{"compound": "the reaction CHCHCCH* → CHCHC* + CH* on Ni/Si-terminated NiSi(010) (axes b < a < c)", "method": "harmonic transition-state theory on r2SCAN+rVV10//rev-vdW-DF2", "remark": "the same calculation in rev-vdW-DF2 missed its lab check on barriers; a much lower path may exist", "lg(k_fwd/s⁻¹) at 200 °C": -6.2, "lg(k_fwd/s⁻¹) at 300 °C": -2.9, "lg(k_fwd/s⁻¹) at 400 °C": -0.6, "log10 of the reverse rate coefficient in s⁻¹ per surface site at 300 °C, for unit coverages of the reacting species": -4.8}
{"compound": "hydroxylated α-cristobalite SiO2(101) (single silanols, 4.9 OH/nm²)", "system": "C atom (in C4H11NSi; bonded to 3 H and C; one of 2 alike) of the adsorbed product of the step O-SiH2(NEt2)* + H → O-SiH(NEt2)* + H2 (earlier: SiH2(NEt2)2 binds at O-H and loses NEt2 as HNEt2), surface coverage 0.61 nm⁻²", "method": "r2SCAN+rVV10", "remark": "the product may have lower forms", "d_C-H [angstrom]": 1.09, "interatomic distance between bonded C atoms [angstrom]": 1.52, "perpendicular height above the outermost heavy atom of the adsorbate-free substrate [angstrom]": 1.7}
{"compound": "amorphous Al2O3 sandwiched between TaN(001) electrodes with 4.8 additional O atoms/nm²", "system": "Ta atom (bonded to 5 N at 2.04 to 2.31 Å; 2.0 Å from the defect's centre; in the electrode's outer plane) at an O vacancy (2.0 Å into the amorphous Al2O3 from the electrode's outer plane) in a stack", "method": "PBEsol ΔSCF on r2SCAN geometries", "remark": "atoms' shifts narrowly missed their lab check; one small model of the interface; the stack has a lower, rebuilt form; a lower structure may be missing", "offset of the solid's Fermi-referenced Ta 4f binding energy from the vacuum-referenced Ta 4f ionization energy of gaseous TaF5 [eV]": -11.35, "ΔBE of Ta 4f (reference: mean line inside the electrode, defect absent) [eV]": -0.07, "tantalum 4f chemical shift excluding final-state screening, referred to the average photoemission line inside the electrode when the defect is not present [eV]": 0.00, "core-hole relaxation part of the Ta 4f chemical shift with respect to the average line inside the electrode in the pristine structure [eV]": -0.07}
{"compound": "dissociative electron ionisation of an isolated RuO(OH)2 molecule giving neutral Ru(OH)2, O⁺ and 2 outgoing electrons", "method": "ωB97M-V//ωB97X-D3(BJ)", "remark": "not checked against measurements; a ground state's spin is unsure", "thermodynamic threshold energy at 0 K [eV]": 18.26}
{"compound": "pristine Mo(110)", "system": "reaction MoOCl4 → MoOCl3* + Cl* at a full inhibitor layer of acetic acid (bound by AcOH → C2H3O* + O* + ½ H2; 3.9 per nm²), lateral cell area 1.54 nm², under 10 Pa of gas", "method": "transition-state theory on r2SCAN+rVV10", "remark": "not checked against measurements; from a constrained structure, not a true saddle; other bonds change too; with estimated vibrations", "common logarithm of the rate coefficient for the reverse process (per second) at 400 °C": 3.3}
{"compound": "hydroxylated (-111)-oriented monoclinic HfO2 surface with 2.3 × 10¹⁴ terminal and 2.3 × 10¹⁴ bridging OH per cm²", "system": "band of the O-H stretch of hydrogen-bonded OH bonded to two Hf (the lower in wavenumber of 2 such; one mode per cell) at the reacting site after the step O-H* + Hf(OMe)4 → O-Hf(OMe)3* + MeOH, cell area 1.3 nm²", "method": "r2SCAN+rVV10", "remark": "such values missed their lab check in r2SCAN+rVV10; the product may have lower forms; rough for a hydrogen-bonded group", "anharmonic wavenumber ν̃_anh (Morse approximation) [cm⁻¹]": 2985}
{"compound": "clean RuAl(110)", "system": "C atom (in C5CrO5; bonded to O and Cr; one of 2 alike) of reacted Cr(CO)6 (split into C5CrO5 (on Al and Ru) and CO (on Al and Ru)), surface coverage 1.00 nm⁻²", "method": "RPBE ΔSCF on r2SCAN+rVV10 geometries", "remark": "not checked against measurements; other products may be lower", "ΔBE(C 1s) vs. C bonded to O and Cr in Cr(CO)6(g), bare-surface work function added [eV]": -3.19}
{"compound": "α-Al2O3", "space_group": "R-3c", "system": "Mg on Al's site, charge +1, spin 1, about C1 symmetry, nucleus: Mg with 6 O at 1.94 to 2.36 Å, part of the defect, 2.36 Å from the atom with the most spin", "method": "HSE", "remark": "the isotropic part lacks core polarization", "²⁵Mg HFC principal component A_ii (smallest in magnitude) [MHz]": 0.40, "²⁵Mg HFC principal component A_ii (middle in magnitude) [MHz]": 1.29, "²⁵Mg principal hyperfine coupling constant of largest magnitude [MHz]": 1.33}